DFT results

Formula; Symmetry; System; Functional; Remark; Result
monoclinic ZrO₂; P2₁/c; gallium-tantalum pair (GaZr–TaZr); HSE06; some electrons of Ga_Zr–Ta_Zr(-3) may be the host's own; pairing energy (Fermi level at the conduction band minimum, energy cost of separating the pair) 0.19 eV
delafossite InCuO₂; R-3m; fluorine atom occupying an oxygen lattice site (FO), optimal growth conditions for forming the defect; r2SCAN with HSE06 band edges; -; formation energy (EF = Eg/2) 1.16 eV
GaScMgO₄; Imma; zinc atom occupying a gallium lattice site (ZnGa), optimal growth conditions for forming the defect; r2SCAN with HSE06 band edges; further charges may be stable; formation energy (EF = Eg/2) 0.36 eV
ordered CdSe₀.₅S₀.₅; P3m1; lithium atom occupying a cadmium lattice site (LiCd), at (0, 0, 0), Wyckoff 1a; r2SCAN+rVV10 with HSE06 band edges; -; "acceptor ionization energy (0/-1) 0.12 eV; trap depth Ec − Et (0/-1) 1.61 eV"
beta-MoSi2; P6222; Ga on Si's site, in the growth that favours it most; r2SCAN with HSE06 band edges; Its formation energy is below zero at every Fermi level, so either the crystal takes up this defect in bulk, or a competing phase that would limit it isn't listed; "E_form at the VBM (q = 0) -0.20 eV; E_form at the VBM (q = -1) -0.19 eV"
BaTi5O11; P21/c; K on Ba's site; r2SCAN with HSE06 band edges; -; "trap level Et − Ev (+3/+2) 1.08 eV; trap depth Ec − Et (+3/+2) 3.20 eV"
CuGa4AlTe8; P-42m; (101) surface, ending in 2 Te over 2 Ga, from the bulk band edges; r2SCAN+rVV10; -; EA 4.64 eV
(10-10)-oriented Ca₂BaSb₂ surface; P-3m1; half a plane of Ba termination above CaSb, from the bulk band edges; HSE06; -; EA 1.55 eV
cubic BAs; F-43m; arsenic-on-boron antisite (AsB); r2SCAN with HSE06 band edges; further charges may be stable; "no. of unpaired e⁻ (charge +2) 0.00; no. of unpaired e⁻ (charge +1) 1; no. of unpaired e⁻ (charge 0) 0.00"
ZnCu₂GeTe₄; I-42m; Si as a dilute alloying solute; r2SCAN+rVV10; "it replaces Ge; with a chemical potential of -0.14 eV for the replaced atom"; solution energy E_sol (elemental solute reference) -0.15 eV
ordered Mg₀.₅Zn₀.₅S; Pmc2₁; zinc-on-sulfur antisite (ZnS), at (0, 0.17, 0.39), Wyckoff 2a; r2SCAN with HSE06 band edges; further charges may be stable; FWHM at 300 K of the luminescence from hole capture by a centre of charge +1 0.45 eV
(10-11)-oriented Ba₇PdB₆O₁₈ surface; R-3; B termination above O, from the bulk band edges; HSE06; -; EA 3.53 eV
(010)-oriented TeSeO₄ surface; Cc; O termination above TeO₂; r²SCAN; -; surface formation energy 0.42 J m⁻²
(1-10)-oriented Zn₃(HPO₄)(SeO₃)₂·H₂O surface; P-1; O termination above half a plane of O, half a plane of Se, H, half a plane of O, ZnSe, O and O, from the bulk band edges; r²SCAN; -; ionization potential 7.75 eV
Pt₂TlSe₃; P-3m1; -; r2SCAN with HSE06 band edges; -; "p-type pinning level above the valence band edge -0.67 eV; n-type pinning energy below the conduction band minimum -0.19 eV"
RhTlF₆; C2/m; -; r2SCAN+rVV10; -; "computed energy band gap of an isolated layer 1.36 eV; computed minimum direct band gap of the monolayer 1.41 eV; computed energy gap of an isolated layer including spin–orbit effects 1.35 eV"